DFT results

## CsHI2 in I4/mcm
LDA results
directional harmonic mean hole mass ⟨1/mh*⟩⁻¹: 0.693 mₑ
Hill-averaged shear modulus GH: 4.66 GPa
Young's modulus (Voigt–Reuss–Hill average): 12.48 GPa
elastic stiffness constant C11: 20.97 GPa
elastic stiffness constant C12: 12.04 GPa

## BaAu2F12 in P-4m2
SG4 results
remark: doubtful
directional harmonic mean hole mass ⟨1/mh*⟩⁻¹: 4.032 mₑ

## HfGeO4 in P-4m2
r²SCAN results
remark: doubtful
directional harmonic mean hole mass ⟨1/mh*⟩⁻¹: 1.628 mₑ

## AsIn2AlO6 in R3
r²SCAN results
directional harmonic mean hole mass ⟨1/mh*⟩⁻¹: 2.114 mₑ

## NaSrGeNbO6 in F-43m
r²SCAN results
remark: doubtful
directional harmonic mean hole mass ⟨1/mh*⟩⁻¹: 1.338 mₑ

## CuPS3 in P4_2/mnm, at 1 GPa
LDA results
directional harmonic mean hole mass ⟨1/mh*⟩⁻¹: 1.165 mₑ

## Ba4O2TeSe in Amm2
r²SCAN results
remark: doubtful
directional harmonic mean hole mass ⟨1/mh*⟩⁻¹: 0.618 mₑ

## wurtzite CdSe in P63mc, +4.5% shear strain between [11-20] and [0001]
r²SCAN results
directional harmonic mean hole mass ⟨1/mh*⟩⁻¹: 0.278 mₑ
E_strain: 2.345 meV atom⁻¹
τ: 0.578 GPa
expt.: unstrained CdSe (P63mc): hole mass 0.6 m_e (density-of-states)

## Sr2TaNbN2O4 in P4cc, at 7.5 GPa
PBEsol results
directional harmonic mean hole mass ⟨1/mh*⟩⁻¹: 0.484 mₑ

## WMoS3Te, sheet
PBEsol results
remark: doubtful
directional harmonic mean hole mass ⟨1/mh*⟩⁻¹: 0.622 mₑ

## AuInGeSe2S2 in C2, -1.6% uniaxial strain along [100]
r²SCAN results
directional harmonic mean hole mass ⟨1/mh*⟩⁻¹: 0.307 mₑ
E_strain: 1.890 meV atom⁻¹
σ_uniaxial (tensile > 0): -1.483 GPa

## YBiC3N6 in Cm
vdW-DF-C09 results
directional harmonic mean hole mass ⟨1/mh*⟩⁻¹: 0.334 mₑ

## Ba2AlO3Br in P4/nmm
MS1 results
directional harmonic mean hole mass ⟨1/mh*⟩⁻¹: 1.545 mₑ

## Ba3MgTa2Se9 in P-3m1
r²SCAN results
remark: doubtful: the gap is so narrow that the bands may be inverted
directional harmonic mean hole mass ⟨1/mh*⟩⁻¹: 0.472 mₑ

## Cs4MgAs2 in R-3m
mBEEF results
directional harmonic mean hole mass ⟨1/mh*⟩⁻¹: 1.830 mₑ

## RbBr in R3m, on the lattice of RbCl
PBEsol results
directional harmonic mean hole mass ⟨1/mh*⟩⁻¹: 1.111 mₑ

## Tl2ZnSnSe4 in I-42m
AM05 results
directional harmonic mean hole mass ⟨1/mh*⟩⁻¹: 0.467 mₑ

## NaSrHgBi in F-43m, -3% biaxial strain in the (001) plane
HSE03 results
remark: doubtful
directional harmonic mean hole mass ⟨1/mh*⟩⁻¹: 0.155 mₑ

## chalcopyrite CdSiAs2 in I-42d
r²SCAN results
directional harmonic mean hole mass ⟨1/mh*⟩⁻¹: 0.161 mₑ

## Zn2LaBiO6 in R-3, +3.6% shear strain between [11-20] and [1-100]
PBEsol results
remark: doubtful
directional harmonic mean hole mass ⟨1/mh*⟩⁻¹: 1.474 mₑ

## CHCl3 in P63, at 8 GPa
LDA results
remark: doubtful
directional harmonic mean hole mass ⟨1/mh*⟩⁻¹: 2.404 mₑ

## CaBeSbH in P3m1
PBEsol+D3(BJ) results
directional harmonic mean hole mass ⟨1/mh*⟩⁻¹: 1.366 mₑ

## Cs2InCl5 in P4/mmm, +1% uniaxial strain along [100], other dimensions held
LDA results
remark: doubtful
directional harmonic mean hole mass ⟨1/mh*⟩⁻¹: 1.859 mₑ

## C20H16Br2 in P-1, +1.5% biaxial strain in the (001) plane, other dimensions held
r²SCAN+D3(BJ) results
remark: doubtful
directional harmonic mean hole mass ⟨1/mh*⟩⁻¹: 5.851 mₑ